r2SCAN shifted to the HSE06 gap run on Cd2Rb3SbO6 (space group C2/m) finished: direct absorption onset at α = 1 μm⁻¹ = 3.97 eV, calculated energy difference ΔE (absorption onset minus band gap) = 0.74 eV, direct absorption onset at α = 10 μm⁻¹ = 4.66 eV, 589 nm absorption coefficient due to k-conserving transitions = 0.00 per μm, ideal solar conversion efficiency of a 0.5 micron thick PV cell without phonon-assisted absorption = 0.4 %
r2SCAN+rVV10 shifted to the HSE06 gap run on C12H10N4O6 (space group C2/c) finished: direct absorption onset at α = 1 μm⁻¹ = 2.88 eV, calculated energy difference ΔE (absorption onset minus band gap) = 0.01 eV, direct absorption onset at α = 10 μm⁻¹ = 2.98 eV, 589 nm absorption coefficient due to k-conserving transitions = 0.00 per μm, ideal solar conversion efficiency of a 0.5 micron thick PV cell without phonon-assisted absorption = 5.9 %
r2SCAN+U shifted to the HSE06 gap run on Cs3SrMn2F9 (space group P-3m1) finished: direct absorption onset at α = 1 μm⁻¹ = 6.83 eV, calculated energy difference ΔE (absorption onset minus band gap) = 0.98 eV, direct absorption onset at α = 10 μm⁻¹ = 7.73 eV, 589 nm absorption coefficient due to k-conserving transitions = 0.00 per μm, ideal solar conversion efficiency of a 0.5 micron thick PV cell without phonon-assisted absorption = 0.0 %
r2SCAN shifted to the HSE06 gap run on MnCaSrS3 (space group Cmcm) finished: direct absorption onset at α = 1 μm⁻¹ = 3.48 eV, calculated energy difference ΔE (absorption onset minus band gap) = 0.54 eV, direct absorption onset at α = 10 μm⁻¹ = 3.61 eV, 589 nm absorption coefficient due to k-conserving transitions = 0.00 per μm, ideal solar conversion efficiency of a 0.5 micron thick PV cell without phonon-assisted absorption = 1.4 %
r2SCAN+rVV10 shifted to the HSE06 gap run on PbCaSr2Se4 (space group P2/m) finished: direct absorption onset at α = 1 μm⁻¹ = 3.09 eV, calculated energy difference ΔE (absorption onset minus band gap) = 0.21 eV, direct absorption onset at α = 10 μm⁻¹ = 3.63 eV, 589 nm absorption coefficient due to k-conserving transitions = 0.00 per μm, ideal solar conversion efficiency of a 0.5 micron thick PV cell without phonon-assisted absorption = 3.6 %
r2SCAN+rVV10 shifted to the HSE06 gap run on PuBr3 (space group C2/m) finished: direct absorption onset at α = 1 μm⁻¹ = 3.00 eV, calculated energy difference ΔE (absorption onset minus band gap) = 0.16 eV, direct absorption onset at α = 10 μm⁻¹ = 4.76 eV, 589 nm absorption coefficient due to k-conserving transitions = 0.00 per μm, ideal solar conversion efficiency of a 0.5 micron thick PV cell without phonon-assisted absorption = 4.8 %
r2SCAN shifted to the HSE06 gap run on CsBiC2O6 (space group C2/c) finished: direct absorption onset at α = 1 μm⁻¹ = 5.86 eV, calculated energy difference ΔE (absorption onset minus band gap) = 0.10 eV, direct absorption onset at α = 10 μm⁻¹ = 6.17 eV, 589 nm absorption coefficient due to k-conserving transitions = 0.00 per μm, ideal solar conversion efficiency of a 0.5 micron thick PV cell without phonon-assisted absorption = 0.0 %
r2SCAN shifted to the HSE06 gap run on perovskite ErLaO3 (remark: 4f levels left out) finished: direct absorption onset at α = 1 μm⁻¹ = 6.48 eV, calculated energy difference ΔE (absorption onset minus band gap) = 0.08 eV, direct absorption onset at α = 10 μm⁻¹ = 6.69 eV, 589 nm absorption coefficient due to k-conserving transitions = 0.00 per μm, ideal solar conversion efficiency of a 0.5 micron thick PV cell without phonon-assisted absorption = 0.0 %